DFT results

HSE06 at r2SCAN's lattice predicts that N on P's site next to P on In's site in zinc-blende InP (space group F-43m) (charge 0, C3v symmetry) (remark: further local modes may be missing) has a mean distance from N to 3 In neighbours (for the defect's N, 64-site cell, one k-point) of 2.103 Å and a mean distance from P to 3 P neighbours (for the defect's P, 64-site cell, one k-point) of 2.275 Å.